Calculated properties

r²SCAN+D3(BJ) run on monoclinic C16H24I4CuN2 (C2) finished: E_f = -0.20 eV atom⁻¹
DFT-PBEsol run on orthorhombic cesium sodium telluride Cs3NaTe4 (Immm), +0.8% uniaxial strain along [001] finished: volume = 47.1 Å³ per atom
DFT-PBEsol run on tetragonal Co4LiIn3 intermetallic (P4/mmm) finished: bulk modulus B0 = 126 GPa
DFT-PBEsol run on cubic manganese germanide Mn3Ge (Pm-3n) finished: E_f = -0.08 eV atom⁻¹
DFT-PBEsol run on Sr2GeO4 (Fddd), +1.6% uniaxial strain along [100] (remark: doubtful) finished: hole conductivity effective mass (directional harmonic mean) = 1.857 mₑ
DFT-PBEsol run on orthorhombic Pt7Ni5 intermetallic (Pmm2), -2% biaxial strain in the (010) plane finished: lattice parameter a = 2.641 Å, unit cell dimension b = 8.194 Å, c-axis lattice parameter = 7.252 Å, ρ = 17.55 g/cm³, average distance from each atom to its closest neighbor = 2.546 Å, smallest first-neighbour distance of nickel = 2.509 Å
HISS run on CsTlTcFCl5 (Imm2) (remark: doubtful: the run may have ended in a false, metastable or unconverged electronic or spin state) finished: theoretical energy gap = 0.00 eV
MACE-MPA-0+D3(BJ) (machine-learned potential) run on Sr2ZrPbO6 (C2/m) finished: volume = 14.5 Å³ per atom